DFT results

1. short-circuited Pt(001)/BaTiO3(001)/Pt(001) capacitor with a tetragonal P4mm film, 17 cation planes thick, ending in BaO, fcc Pt strained to fit the film, abrupt single-domain model: PBEsol in Quantum ESPRESSO on r²SCAN+rVV10 geometries (remark: the same calculation in HSE06 missed its lab check) electron barrier (interface that the polarization points away from) 0.47 eV, electron barrier (interface that the polarization points toward) 0.89 eV, hole barrier (interface that the polarization points away from) 1.37 eV, hole barrier (interface that the polarization points toward) 0.94 eV
2. w-Al0.67Sc0.33N(0001) capacitor (W(110) electrodes, shorted, V = 0), 8 cation planes thick, ordered alloy with zigzag chains of the rarer cation, bcc W strained to fit the film, abrupt single-domain model, with 1/3 N removed for each outermost cation at its top interface, polarized away from the top interface: HSE06 band edges on the r²SCAN+rVV10 line-up (remark: this method missed its lab check) electron barrier (interface that the polarization points away from) 1.30 eV, electron barrier (interface that the polarization points toward) 1.82 eV, hole barrier (interface that the polarization points away from) 2.94 eV, hole barrier (interface that the polarization points toward) 2.42 eV
3. Pt(001) top electrode / P4mm PbTiO3(001) / SrO-terminated SrRuO3(001) bottom electrode stack under short-circuit conditions, 17 cation planes thick, ending in TiO2, cubic perovskite SrRuO3 and fcc Pt strained to fit the film, abrupt single-domain model, polarized away from the top interface, reached by spontaneous reversal from the opposite polarity: HSE06 band edges on the r²SCAN+rVV10 line-up (remark: this method missed its lab check; carriers spilled into the film in r2SCAN+rVV10, so barriers and fields reflect a pinned band edge, not the interface) electron barrier (interface that the polarization points away from) 1.21 eV, electron barrier (interface that the polarization points toward) 0.15 eV, hole barrier (interface that the polarization points away from) 1.68 eV, hole barrier (interface that the polarization points toward) 2.74 eV
4. a shorted capacitor of polar (Pca21) Hf0.5Zr0.5O2 (001) between TiC(110) electrodes, 8 cation planes thick, ordered alloy, rock-salt TiC strained to fit the film, single domain, polarization counted from cubic fluorite: PBEsol on r²SCAN+rVV10 geometries (remark: the same calculation in HSE06 missed its lab check; an electrode reconstructed; an interface reacted) electron barrier (interface that the polarization points away from) 1.60 eV, electron barrier (interface that the polarization points toward) 1.09 eV, hole barrier (interface that the polarization points away from) 2.44 eV, hole barrier (interface that the polarization points toward) 2.95 eV
5. polar orthorhombic Hf0.5Zr0.5O2(111) thin film (space group Pca2_1) with platinum (111) top and bottom electrodes shorted together, 6 cation planes thick, ordered alloy, fcc Pt strained to fit the film, abrupt single-domain model, polarization counted from cubic fluorite, with 1/2 O removed for each outermost cation at its top interface, polarized toward the top interface: PBEsol with a finer k-mesh on r²SCAN+rVV10 geometries (remark: the same calculation in HSE06 missed its lab check; an electrode reconstructed) electron barrier (interface that the polarization points away from) 2.09 eV, electron barrier (interface that the polarization points toward) 1.90 eV, hole barrier (interface that the polarization points away from) 1.93 eV, hole barrier (interface that the polarization points toward) 2.12 eV
6. shorted capacitor of tetragonal (P42/nmc) HfO2 (100) between O-ended RuO2(100) electrodes, 8 cation planes thick, clamped to the polar phase's lattice, pseudocubic indices, fourfold axis in the plane along the polar phase's long axis, rutile RuO2 strained to fit the film, abrupt single-domain model: HSE06 band edges on the r²SCAN+rVV10 line-up (remark: this method missed its lab check; the film's middle turned polar; an electrode reconstructed) electron barrier (mean of both interfaces) 3.50 eV, hole barrier (mean of both interfaces) 2.55 eV
7. short-circuited Ru(0001)/Pca2_1-ZrO2(111)/Ru(0001) heterostructure, 6 cation planes thick, hcp Ru strained to fit the film, abrupt single-domain model, polarization counted from cubic fluorite, with 1/2 O added for each outermost cation at its top interface, polarized toward the top interface: LDA on r²SCAN+rVV10 geometries (remark: the same calculation in HSE06 missed its lab check) electron barrier (interface that the polarization points away from) 1.39 eV, electron barrier (interface that the polarization points toward) 1.86 eV, hole barrier (interface that the polarization points away from) 2.41 eV, hole barrier (interface that the polarization points toward) 1.94 eV
8. short-circuited TiN(111)/Hf0.5Zr0.5O2(001)/TiN(111) capacitor with a polar Pca2_1 film and Ti-terminated electrodes, 8 cation planes thick, ordered alloy, at +1% biaxial strain, rock-salt TiN strained to fit the film, abrupt single-domain model, polarization counted from cubic fluorite: RPBE on r²SCAN+rVV10 geometries (remark: the same calculation in HSE06 missed its lab check) electron barrier (interface that the polarization points away from) 0.70 eV, electron barrier (interface that the polarization points toward) 0.63 eV, hole barrier (interface that the polarization points away from) 3.46 eV, hole barrier (interface that the polarization points toward) 3.53 eV
9. short-circuited Ti(0001)/Pca2_1-ZrO2(001)/Ti(0001) heterostructure, 8 cation planes thick, hcp Ti strained to fit the film, abrupt single-domain model, polarization counted from cubic fluorite: LDA on r²SCAN+rVV10 geometries (remark: the same calculation in HSE06 missed its lab check; the film became distorted at an interface) electron barrier (interface that the polarization points away from) 0.64 eV, electron barrier (interface that the polarization points toward) 0.34 eV
10. short-circuited W(110)/Pca2_1-HfO2(001)/W(110) heterostructure, 8 cation planes thick, bcc W strained to fit the film, abrupt single-domain model, polarization counted from cubic fluorite, with 1/2 O removed for each outermost cation at its top interface, polarized toward the top interface: RPBE on r²SCAN+rVV10 geometries (remark: the same calculation in HSE06 missed its lab check) electron barrier (interface that the polarization points away from) 1.60 eV, electron barrier (interface that the polarization points toward) 1.38 eV, hole barrier (interface that the polarization points away from) 2.95 eV, hole barrier (interface that the polarization points toward) 3.18 eV
11. (001)-oriented polar orthorhombic ZrO2 film (space group Pca2_1) between two short-circuited WSi2(110) electrodes, 8 cation planes thick, tetragonal WSi2 strained to fit the film, abrupt single-domain model, polarization counted from cubic fluorite: RPBE on r²SCAN+rVV10 geometries (remark: the same calculation in HSE06 missed its lab check; the electrode is strained by up to 7.2%) electron barrier (interface that the polarization points away from) 1.04 eV, electron barrier (interface that the polarization points toward) 2.07 eV, hole barrier (interface that the polarization points toward) 1.89 eV
12. (001)-oriented polar orthorhombic Hf0.5Zr0.5O2 film (space group Pca2_1) between two short-circuited RuAl(110) electrodes, 8 cation planes thick, ordered alloy, CsCl-type RuAl strained to fit the film, abrupt single-domain model, polarization counted from cubic fluorite, with 1/2 O removed and 1/2 F added for each outermost cation at its top interface, polarized away from the top interface: HSE06 band edges on the r²SCAN+rVV10 line-up (remark: this method missed its lab check) electron barrier (interface that the polarization points away from) 1.95 eV, electron barrier (interface that the polarization points toward) 2.11 eV, hole barrier (interface that the polarization points away from) 3.82 eV, hole barrier (interface that the polarization points toward) 3.66 eV
13. hexagonal wurtzite Ga0.67Sc0.33N(0001) slab between the V-terminated (111) surfaces of two VN electrodes shorted together, 8 cation planes thick, ordered alloy with zigzag chains of the rarer cation, rock-salt VN strained to fit the film, single domain: HSE06 band edges on the r²SCAN+rVV10 line-up (remark: this method missed its lab check; an interface reacted; rough, as the potential in the film isn't linear) electron barrier (interface that the polarization points away from) 1.49 eV, electron barrier (interface that the polarization points toward) 1.54 eV, hole barrier (interface that the polarization points away from) 2.77 eV, hole barrier (interface that the polarization points toward) 2.72 eV
14. hexagonal wurtzite Al0.86B0.14N(0001) slab between the N-terminated (111) surfaces of two TaN electrodes shorted together, 8 cation planes thick, ordered alloy with zigzag chains of the rarer cation, rock-salt TaN strained to fit the film, single domain: LDA on r²SCAN+rVV10 geometries (remark: the same calculation in HSE06 missed its lab check; an electrode reconstructed; an interface reacted) electron barrier (interface that the polarization points away from) 2.97 eV, electron barrier (interface that the polarization points toward) 3.56 eV, hole barrier (interface that the polarization points away from) 1.63 eV, hole barrier (interface that the polarization points toward) 1.05 eV
15. short-circuited IrO2(100)/Hf0.5Zr0.5O2(001)/IrO2(100) capacitor with a polar Pca2_1 film and O-terminated electrodes, 8 cation planes thick, ordered alloy, rutile IrO2 strained to fit the film, abrupt single-domain model, polarization counted from cubic fluorite, with 1/2 N added for each outermost cation at its top interface, polarized toward the top interface: RPBE on r²SCAN+rVV10 geometries (remark: the same calculation in HSE06 missed its lab check) electron barrier (interface that the polarization points away from) 3.15 eV, electron barrier (interface that the polarization points toward) 2.42 eV, hole barrier (interface that the polarization points away from) 0.96 eV, hole barrier (interface that the polarization points toward) 1.69 eV
16. wurtzite-structured Al0.86B0.14N(0001) thin film with nitrogen-terminated WN(0001) top and bottom electrodes shorted together, 8 cation planes thick, ordered alloy with zigzag chains of the rarer cation, NiAs-type WN strained to fit the film, abrupt single-domain model: HSE06 band edges on the r²SCAN+rVV10 line-up (remark: this method missed its lab check; the electrode is strained by up to 5.5%; an electrode reconstructed) electron barrier (interface that the polarization points away from) 4.37 eV, electron barrier (interface that the polarization points toward) 4.89 eV, hole barrier (interface that the polarization points away from) 1.55 eV, hole barrier (interface that the polarization points toward) 1.03 eV